| crystal | space group | system | theory | result |
|---|---|---|---|---|
| HfTiZr2N4 | P3m1 | - | WC | density of electronic states g(E) within roughly 0.2 eV on either side of the Fermi level 0.293 states/eV per atom |
| AlB2-type ScB2 | - | uniaxial [0001] strain of -1.5% | DFT (PBEsol) | density of electronic states g(E) within roughly 0.2 eV on either side of the Fermi level 0.299 states/eV per atom; mean magnitude of the group velocity on the Fermi surface 6.140 10⁵ m/s; strain energy 2.702 meV per atom; uniaxial stress (+ tensile, − compressive) -5.649 GPa |